DFT results

According to rev-vdW-DF2, the reaction acac* + CH3CH2OH* → Hacac* + CH3CH2O* on Mo(110) (Hacac: acetylacetone (enol), acac: acetylacetonate) (remark: this method missed its lab check; a lower minimum lies just before the saddle) has an activation barrier from the separately adsorbed reactants of 0.16 eV. According to optB88-vdW//rev-vdW-DF2, the Langmuir–Hinshelwood reaction PtF6* + H* → PtF5* + HF* on the Si termination of PtSi(011) (axis convention b < a < c) (remark: the same calculation in rev-vdW-DF2 missed its lab check; the path may rise further; only an estimate, as no saddle converged; further bonds break past the saddle) has an activation barrier from the separately adsorbed reactants of 1.08 eV. At the rev-vdW-DF2 level, the surface reaction CH3NC(CH3)NCH* + O* ⟶ CH3NC(CH3)NC* + OH* on the Ru(0001) slab (remark: this method missed its lab check) shows an activation barrier from the separately adsorbed reactants of 1.76 eV. According to rev-vdW-DF2, the surface reaction Rh(CH2CHCH2)(CO)2* + O* ⟶ Rh(CH2CHCH)(CO)2* + OH* on the Rh(211) slab (remark: this method missed its lab check) has an activation barrier from the separately adsorbed reactants of 1.49 eV. According to r2SCAN+rVV10//rev-vdW-DF2, the TiBr4* + AlH2* ⟶ AlH2Br* + TiBr3* step at the Al-terminated γ-TiAl (110) slab (remark: the same calculation in rev-vdW-DF2 missed its lab check; the slab's lower magnetic state isn't used) has an activation barrier from the separately adsorbed reactants of 0.27 eV. At the rev-vdW-DF2 level, the reaction Al(C2H5)2* + TiCpCl3* → Al(C2H5)2Cl* + TiCpCl2* on Al-terminated Al3Ti(110) (remark: this method missed its lab check; a lower minimum lies just before the saddle; the top lies below the separated reactants or products) shows an activation barrier from the separately adsorbed reactants of -0.08 eV. According to rev-vdW-DF2, the surface reaction CH2NC* + O* ⟶ CHNC* + OH* on the Ni(111) slab (remark: this method missed its lab check) has an activation barrier from the separately adsorbed reactants of 1.49 eV. According to r2SCAN+rVV10//rev-vdW-DF2, the reaction (Cp)* + O* → cyclo[CCHCHCHCH]* + OH* on Ir(211) (remark: the same calculation in rev-vdW-DF2 missed its lab check) has an activation barrier from the separately adsorbed reactants of 1.81 eV. According to RPBE//rev-vdW-DF2, the TaBr2* + H* -> TaBr* + HBr* step on the Al-terminated Al3Ta(110) slab has an activation barrier from the separately adsorbed reactants of 1.65 eV. At the r2SCAN+rVV10//rev-vdW-DF2 level, the reaction Co(tmeda)Cl2* + Si* → Co(tmeda)Cl* + SiCl* on Si-terminated CoSi2(111) (tmeda: tetramethylethylenediamine) (remark: the same calculation in rev-vdW-DF2 missed its lab check; only an estimate, as no saddle converged) shows an activation barrier from the separately adsorbed reactants of 0.22 eV.